DFT results

cubic ordered Al₀.₇₅Ga₀.₂₅N [No. 221], neutral Oᵢ center, vs. pure elements, 32 atoms/cell by LAK (remark: doubtful: it includes the strain energy of another functional's geometry) -> formation enthalpy 1.81 eV
monoclinic B₆P₅N [No. 8], neutral V(B) center (site 2 of 4), 36 atoms/cell by LAK -> calculated width of the largest electronic gap close to EF 1.089 eV, calculated electronic gap between occupied and empty levels 0.000 eV
cubic ordered BaZr₀.₅Ti₀.₅O₃ [No. 225], Sb(Zr) center, substitution level 1/4 by PBE (remark: doubtful) -> net spin magnetisation per cell 0.405 Bohr magnetons, largest atomic spin magnetic moment 0.103 Bohr magnetons
rhombohedral LuGaAl₂O₆ [No. 146], neutral V(Al) center (site 2 of 2), 40 atoms/cell by PBE+D3(BJ) -> net spin magnetisation per cell 3 Bohr magnetons, largest atomic spin magnetic moment 0.469 Bohr magnetons
rhombohedral copper gallium telluride [No. 166] by PBEsol -> DOS near EF (about ±0.2 eV) 0.587 states/eV per atom, average Fermi velocity 7.185 10⁵ m/s
trigonal RbLi₂H₃ [No. 164], Mg(Li) center, 12.5% Mg doping by PBE (remark: doubtful) -> net spin magnetisation per cell 0.212 Bohr magnetons, largest atomic spin magnetic moment 0.010 Bohr magnetons
Ca3NAs [Pnma], (001) surface, 10.0 Å film by PBEsol -> calculated band gap 0.47 eV
CsCl-type nickel monoaluminide, (110) facet, 10.1 Å thick layer by PBEsol -> average nearest-neighbor distance 2.439 Å, extent of the slab's atomic coordinates along the surface normal 8.243 Å, shortest nearest-neighbor distance 2.392 Å
1T-TiSe2 [P-3m1], sheet, 2 layers by rev-vdW-DF2 -> workfunction 5.56 eV
tetragonal NbCo₂Al [No. 123], (110) facet, 5.9 Å thick layer by r2SCAN -> DOS near EF (about ±0.2 eV) 0.781 states/eV per atom
tetragonal BeZnO₂ [No. 122], (110) facet, 7.5 Å thick layer by HSE06@PBE -> IP 7.73 eV
CsCl-type TiRu, (110) facet, 4.4 Å thick layer by r2SCAN -> workfunction 4.44 eV
monoclinic HfSnO₄ [No. 11], (100) facet, 11.3 Å thick layer by TPSS -> conduction band minimum below the vacuum level 4.61 eV
monoclinic Ga₃NPAs [No. 8], (010) facet, 5.5 Å thick layer by r2SCAN+D3(BJ) -> IP 5.49 eV
orthorhombic NbWMo [No. 42], (010) facet, 6.8 Å thick layer by PBE -> E_surf 2.87 J m-2
ScInO3 [R-3], (10-11) surface, 13.2 Å film by LDA -> calculated Eg^dir 2.554 eV
AlGaN2 [P3m1], (11-20) surface, 9.4 Å film by PBE -> IP 5.82 eV
bcc iron, (111) facet, 4.0 Å thick layer by PBEsol -> DOS near EF (about ±0.2 eV) 1.174 states/eV per atom, spin polarization ratio near the Fermi energy -8.54 %, largest atomic spin magnetic moment 2.821 Bohr magnetons
orthorhombic lanthanum scandate, neutral V(O) center (5-fold site), 40 atoms/cell by PBEsol -> average outward relaxation of the first-neighbor shell around the defect 0.026 Å, maximum host-atom displacement Δr_max 0.064 Å
MgZnTe2 [Pmn21], (100) surface, 8.9 Å film by PW91 -> conduction band minimum below the vacuum level 3.17 eV
orthorhombic TaMo [No. 65] by optB88-vdW -> calculated band gap 0.00 eV
MAX-phase Zr₂InN, Hf(Zr) center, substitution level 1/16 by MACE-MPA-0 (machine-learned potential) -> ΔE_sub 0.09 eV
AlCu, slab cut parallel to the (112̄0) plane, thickness ≈ 8 Å by r2SCAN -> DOS near EF (about ±0.2 eV) 0.345 states/eV per atom
WZ indium arsenide, Si(In) center, 5.56% Si doping by PBEsol -> unit-cell edge length a 4.297 Å, length of lattice vector c 6.985 Å, average bond length at the dopant site (4 nearest neighbors) 2.418 Å, ΔV/V (per-atom volumes) -0.959 %
cubic Laves phase HfMo₂, neutral Mo(Hf) center, 24-atom host supercell, Hf-rich regime by PBE (remark: doubtful: it includes the strain energy of another functional's geometry) -> formation enthalpy 1.67 eV
monoclinic Sb₂GaP₂As [No. 8], two-dimensional (2D) nanosheet, thickness of 2 layers by PBE+D3(BJ) -> cleavage energy 0.51 J m-2
monoclinic ordered SnS₁.₇₅Se₀.₂₅ [No. 6], As(S) center (site 7 of 7), substitution level 1/14 by PBE+D3 (remark: doubtful) -> net spin magnetisation per cell 0.979 Bohr magnetons
Ta3NbO10 [Cm] by r2SCAN -> average volume per atom 13.8 Å³/atom
orthorhombic ordered Y₂Se₀.₅S₀.₅Te₂ [No. 44] by PBE -> heat of formation -1.48 eV atom⁻¹
orthorhombic HfPtS₂Se₂ [No. 44], Al(Hf) center, substitution level 1/4 by r2SCAN+D3(BJ)-ATM (remark: doubtful: it includes the strain energy of another functional's geometry) -> ΔE_sub 2.37 eV
Pd₂GaSb, slab cut parallel to the (100) plane, approximately 7 Å thick, indexed in the unit cell of the ordered structure by r2SCAN+SOC -> workfunction 4.64 eV
trigonal GeSi₅C₅Sn [No. 156], In(Si) center (site 1 of 5), substitution level 1/15 by GFN1-xTB (tight binding) -> DOS near EF (about ±0.4 eV) 0.036 states/eV per atom